Calculated properties

| Formula | System | Method | Remark | Stable charge state (E_F at VBM of monoclinic HfO2) [e] | Stable charge with the Fermi level at the CBM of monoclinic HfO2 [e] |
|---|---|---|---|---|---|
| O vacancy near the interface of monoclinic HfO2(001) on amorphous SiO2 | 0.5 Å into the monoclinic HfO2 from interface 2, at a site bonded to 2 Hf + 1 Si | r2SCAN meta-GGA | one site in one model; shallow levels aren't counted; includes a wider rearrangement of the stack | 2 | -1 |